DFT results

A neutral Cu interstitial defect in zinc blende indium arsenide (32-atom host supercell, In-rich regime) was studied in DFT (PBE) (remark: doubtful), where its formation energy equals 1.17 eV. A neutral Zr vacancy in Co2ZrSi2 (space group I4/mmm, #139) (25-atom supercell, elemental reference states) was studied in MACE-MPA-0 (machine-learned potential), where its formation energy equals 4.15 eV. Neutral antisite Mo on the Ta sublattice in TaMoN2 (space group P-6m2, #187) (36-atom supercell, elemental reference states) was studied in DFT (PBEsol), where its formation energy equals 1.23 eV. As measured, Cu (fcc, Fm-3m) has a vacancy formation energy of 1.29 eV. Within DFT (PBE), a neutral lattice vacancy in copper (Cu) (space group Fm-3m, #225) (27-atom supercell, elemental reference states) (remark: doubtful: it includes the strain energy of another functional's geometry) is found to have a formation energy of 1.21 eV. A neutral Cu interstitial defect in LiYS2 (space group R-3m, #166) (28-atom supercell, elemental reference states) was studied in DFT (PBE) (remark: doubtful: it includes the strain energy of another functional's geometry), where its formation energy equals 1.84 eV. A neutral Si vacancy (site 7 of 7) in Si7C3 (space group Cm) (30-atom cell, Si-rich) was studied in PET-OMAD-S (machine-learned potential), where its formation energy equals -0.51 eV. A neutral C vacancy (next to 2 Nb and 4 Ta) in TaNb2C3 (space group I4/mmm, #139) (30-atom supercell, elemental reference states) was studied in SCAN (remark: doubtful: it includes the strain energy of another functional's geometry), where its formation energy equals 0.55 eV. A neutral N vacancy (next to 6 Ti) in ZrTi4N5 (space group C2/m) (30-atom cell, from the pure elements) was studied in DFT (PBEsol), where its formation energy equals 2.91 eV. A neutral Se-on-S antisite in PtPdSe2S2 (space group P21/c) (24-atom cell, from the pure elements) was studied in DFT (PBEsol) (remark: doubtful: it includes the strain energy of another functional's geometry), where its formation energy equals 0.07 eV. Within DFT (PBE), a neutral Fe vacancy (6-fold site) in AsFe2SbO6 (space group R3m, #160) (30-atom supercell, elemental reference states) is found to have a formation energy of 3.96 eV. Within DFT (PBE), a neutral Ge vacancy (6-fold site) in TiReGe (space group P31m, #157) (27-atom supercell, elemental reference states) is found to have a formation energy of 2.82 eV. Within PBE+D3(BJ), a neutral Te vacancy (site 4 of 8) in MoW3Te8 (space group Pm) (24-atom cell, from the pure elements) is found to have a formation energy of 3.09 eV. Neutral antisite Hg on the Te sublattice in Hg3S2Te (space group P3m1, #156) (24-atom supercell, elemental reference states) was studied in DFT-LDA (remark: doubtful: it includes the strain energy of another functional's geometry), where its formation energy equals 1.29 eV. Within revTPSS, a neutral O interstitial in Ti2C (space group Fd-3m) (24-atom cell, C-rich) (remark: doubtful: it includes the strain energy of another functional's geometry) is found to have a formation energy of -5.93 eV. A neutral Mo vacancy in WMoS4 (space group P-6m2, #187) (24-atom supercell, elemental reference states) was studied in rVV10 (remark: doubtful: it includes the strain energy of another functional's geometry), where its formation energy equals 6.09 eV. Within DFT (PBEsol), a neutral C vacancy (site 2 of 2) in Zr5Al2C3 (space group R-3m, #166) (30-atom supercell, elemental reference states) is found to have a formation energy of 3.09 eV. Within r2SCAN meta-GGA, a neutral Li interstitial defect in SnGeSb2Te5 (space group Cm, #8) (36-atom supercell, elemental reference states) (remark: doubtful: it includes the strain energy of another functional's geometry) is found to have a formation energy of -1.71 eV. A neutral Sn vacancy in SnSi3Ge4 (space group Amm2) (32-atom cell, from the pure elements) was studied in BLYP (remark: doubtful: it includes the strain energy of another functional's geometry), where its formation energy equals 0.92 eV. A neutral N vacancy (site 1 of 8) in Y2ScAlN4 (space group R3m, #160) (48-atom supercell, elemental reference states) was studied in DFT (PBE), where its formation energy equals 3.26 eV. Within MACE-MPA-0+D3(BJ) (machine-learned potential), a neutral Cu interstitial in Na2O (space group Fm-3m) (48-atom cell, O-rich) is found to have a formation energy of 2.63 eV. Within r2SCAN meta-GGA, a neutral Zn vacancy in cubic perovskite rubidium zinc fluoride (35-atom supercell, elemental reference states) is found to have a formation energy of 7.65 eV. A neutral Ge vacancy in Ge3N4 (space group I-43d) (28-atom cell, N-rich) was studied in SevenNet-l3i5 (machine-learned potential), where its formation energy equals 8.22 eV. A neutral C vacancy in Ti3CN2 (space group C2/m, #12) (30-atom supercell, elemental reference states) was studied in DFT (PBE) (remark: doubtful: it includes the strain energy of another functional's geometry), where its formation energy equals 0.82 eV. A neutral Ar interstitial in ThCu2 (space group P6/mmm) (36-atom cell, Cu-rich) was studied in DFT (PBEsol), where its formation energy equals 5.53 eV.